Computed values

MnOCl in P21/m was studied in r²SCAN+rVV10, where its bulk elastic modulus equals 41 GPa.

Interstitial P in Ag2In2Te3Se in C2 was studied in the study of a defect (r²SCAN+rVV10, against HSE06's band edges), where its defect formation energy E_f (E_F at midgap, most favorable chemical potentials) equals 1.98 eV and its interstitial E_f at E_F = E_g/2 (elemental chemical potential) equals 1.96 eV.

The point defect Ag_Zn in CdZn4Te5 in P3m1 was studied in the study of a defect (r²SCAN+rVV10, against HSE06's band edges, with one trapped carrier's self-interaction removed), where its defect formation energy E_f (E_F at midgap, most favorable chemical potentials) equals -0.15 eV.

Sn3SiO5 in P21 was studied in hybrid DFT (HSE06), where its computed VBM–CBM gap equals 2.3 eV.

YSbS3 in P21/c was studied in HSE06 with spin-orbit coupling, where its ΔE_g (smallest vertical gap minus band gap, HSE06 with SOC) equals 0.63 eV and its HSE06 band gap reduction due to spin-orbit coupling equals 0.02 eV.

Within DFT (r2SCAN), Lu3TaO7 in C2221 is found to have an E_form of -3.7 eV atom⁻¹.

Within G0W0@r²SCAN, BaBi2O6 in P-31m is found to have a computed smallest vertical QP gap minus fundamental QP gap (G₀W₀ without e–h interaction) of 0.06 eV.

Ca2Ni9Ga in Cmmm was studied in DFT (r2SCAN), where its minimum swap energy ΔE_swap over pairs of unlike atoms equals 0.07 eV.

Within the study of doping limits (r²SCAN+rVV10, against HSE06's band edges), Ba2BiSbO6 in R-3 is found to have an n-type doping limit below the conduction band minimum of 0.98 eV and an E_pin(p-type) − E_VBM of 0.07 eV.

PrEuPd4 in F-43m was studied in DFT (r2SCAN), where its average volume per atom equals 20 Å3/atom.

orthorhombic CaSnO3 was studied in DD-RSH-CAM with spin-orbit coupling, where its computed VBM–CBM gap equals 5.5 eV. Measurements on it find an optical gap of 4.44 eV (perovskite).

the (101) RbNaS surface in P4/nmm was studied in DFT (r2SCAN), where its surface formation energy equals 0.3 J m-2.

fcc Au was studied in DFT (r2SCAN), where its D_calc equals 18.64 g/cc, its formation energy with respect to competing phases equals 4 meV per atom, its atomization energy per atom equals 3.39 eV atom⁻¹ and its DOS at E_F equals 0.27 per eV per atom. Experimentally, it has a density of 19.3 g/cm³ (pure) and a cohesive energy of 368.2 kJ/mol (heat of sublimation).

the (10-11) BaGdO2 surface in R-3m was studied in r²SCAN+rVV10, where its electron work function equals 2.5 eV.

The (100) surface of BaAuSn3 in I4mm (slab: large) was studied in DFT (r2SCAN), where its energy of oxygen adsorption with the regularized-restored SCAN (r²SCAN) functional equals -0.442 eV.

Within r²SCAN+rVV10, the (021) Ag3Sn2Te4 surface in C2/c is found to have a surface formation energy of 0.4 J m-2.